DFT results

With HSE06 on r2SCAN geometries, we obtain for an O atom (bonded to 4 Zn; 3.01 Å from the defect) at interstitial H (charge +1; as a hydroxyl; nearest metals Zn at 2.5 Å, Zn at 2.5 Å, Zn at 2.6 Å, Zn at 2.6 Å and Zn at 2.6 Å) in amorphous indium-zinc oxide (1:3 In:Zn) (remark: such values missed their lab check; a learned potential made the glass; includes a lasting rearrangement of the glass) a NQCC C_Q for ¹⁷O of -3.33 MHz. Calculations on the reaction O-H* + SiH3(NSi2H6) → O-SiH3* + disilazane (first ligand exchange) on amorphous SiO2 surface with an OH density of 4.1 nm⁻² (1.45 nm² cell) with ωB97M-V//r2SCAN+rVV10 with a CCSD(T) cluster correction (remark: not checked against measurements; one patch of a glass that a learned potential made) yield an adsorption energy before reaction (negative if bound) of -0.71 eV, an overall reaction energy, from separated reactants to separated products of -0.50 eV, a reaction energy from separated reactants to adsorbed products, before desorption of -1.08 eV and a desorption energy of the volatile product of 0.57 eV. Calculations on a nearest-neighbor N(Ge)–P(Ge) pair in germanium-I (at the measured lattice, charge 0, atom: N with 3 Ge at 1.94 Å, part of the defect) with HSE06 ΔSCF on r2SCAN geometries (remark: such values missed their lab check; one k-point can split like atoms by about 0.3 eV) yield a N 1s core-level shift with respect to N_Ge in the -1 charge state of 0.31 eV. With r2SCAN+rVV10//rev-vdW-DF2, we obtain for the reaction Ru(acac)2(CO)2(g) + 1/3 CH3CH(CH3)OH(g) → Ru(s) + Hacac(g) + 1/3 CH3C(CH3)O(g) + 10/3 CH2CO(g) + 1/3 CO2(g) (Hacac: acetylacetone (enol), acac: acetylacetonate) (remark: this method missed its lab check, putting depositions too far uphill) a ΔEel for the reaction of 5.18 eV, a ΔrG at 200 °C, pi = 1 bar for every gas of 1.79 eV, a ΔrG at 300 °C, pi = 1 bar for every gas of 1.17 eV and a ΔrG at 400 °C, pi = 1 bar for every gas of 0.55 eV. Calculations on O_i in amorphous InGaZnO4 generated with a cooling rate of 3 K/ps (at a site where it rests at charge 0 as a peroxide ion, with O bonded to Ga at 1.92 Å, In at 2.22 Å, and O bonded to Ga at 1.94 Å, In at 2.14 Å) with HSE06 (relaxed in HSE06) (remark: a learned potential made the glass; not checked against measurements, and a related check on crystals missed; one site in one model) yield a (1-/0) CTL below the CBM of 0.35 eV, a (2-/1-) CTL below the CBM of 0.95 eV, a (2-/0) CTL above the VBM of 1.99 eV, a (1-/0) CTL above the VBM of 2.29 eV and a (2-/1-) CTL above the VBM of 1.69 eV. With r2SCAN ΔSCF on HSE06 geometries, we obtain for an O atom (bonded to 2 Al at 1.70 Å with an angle of 136°; 3.6 Å into the amorphous Al2O3 from the interface) in a stack of Al2O3/Si(001) (remark: atoms' shifts narrowly missed their lab check; one small model of the interface) an O 1s CLS vs. mean BE inside a-Al2O3 of -1.57 eV. With RPBE//rev-vdW-DF2, we obtain for CH3N(CH)CH3 adsorbed on Co(0001) (remark: the same calculation in rev-vdW-DF2 missed its lab check) a formation energy taking CH4(g), NH3(g) and H2(g) as reference states of 4.27 eV. With BEEF-vdW on rescaled rev-vdW-DF2 geometries, we obtain for W(110) with one top-layer W atom replaced by Ta (remark: the same calculation in rev-vdW-DF2 missed its lab check on pure metals) an energy to replace one tungsten atom with tantalum using the elemental solids as reservoirs of -0.63 eV and an energy change on moving the impurity to this site from an equivalent site 4.4 Å below the surface of -0.14 eV. Calculations on MoCl4 adsorbed on Mo(110) precovered with 5.3 H per nm² (1.12 nm² cell) with rev-vdW-DF2 (remark: this method missed its lab check on clean surfaces; it may split as it lands) yield an adsorbate binding energy (negative = attractive) of -5.72 eV. Calculations on (001)-oriented polar orthorhombic HfO2 (space group Pca2_1) between short-circuited boron-terminated ZrB2(0001) electrodes (8 cation planes thick, AlB2-type ZrB2 strained to fit the film, abrupt single-domain model, polarization counted from cubic fluorite) with LDA on r2SCAN+rVV10 geometries (remark: the same calculation in r2SCAN+rVV10 missed its lab check; includes any change in the interface's bonding) yield a Φn(P away from electrode) − Φn(P toward electrode) of -0.66 eV. Calculations on a 180° domain wall of (100) orientation in HfO2 in its polar orthorhombic Pca2_1 structure (with the tetragonal pattern reversed and the polar layers in register, at +2% biaxial strain across the polar axis) with HSE06 on r2SCAN+rVV10 geometries (remark: not checked against measurements) yield a domain wall formation energy per unit area of 410.3 mJ/m² and a barrier for the whole domain wall to move one step, with oxygen crossing the cation plane of 27.8 mJ/m². With TASK on r2SCAN geometries, we obtain for 4H-SiC (space group P6₃mc) with 0.781% of the Si atoms replaced by As (3.8×10²⁰ cm⁻³) (periodic array of neutral dopants, site beside 4 C (quasi-cubic), at the undoped r2SCAN lattice, site symmetry 3m, no spin-orbit coupling) (remark: not checked against measurements; another form is close in energy, and other methods may prefer it) an impurity potential seen by electrons 0.00 eV from EC at a crystal momentum transfer of 1.18 Å⁻¹ (rms matrix element × V_cell) of 20 eV Å³.